Calculated properties

* Sc2Si4O11 (space group P-1, No. 2): MACE-MPA-0+D3(BJ) (machine-learned potential) lowest optical phonon at the zone centre (negative if imaginary) -126.8 cm⁻¹
* MoPd5 (space group Cmmm, No. 65): MACE-MPA-0 (machine-learned potential) lowest optical phonon at the zone centre (negative if imaginary) 102.5 cm⁻¹